Simulation summary

- Pt9NiFe2 (space group P4/mmm, tetragonal): r²SCAN magnetisation 0.72 T, spin polarisation at Fermi level -12 %
- YFeGa (space group C2/m): r²SCAN magnetisation 0.36 T, spin polarisation at Fermi level -24 %
- In2Co (space group P4/mmm, tetragonal): r²SCAN magnetisation 0.025 T, spin polarisation at Fermi level -13 %
- Al2Y5Ge (space group I4/mcm, tetragonal): r²SCAN magnetisation 0.029 T, spin polarisation at Fermi level 3 %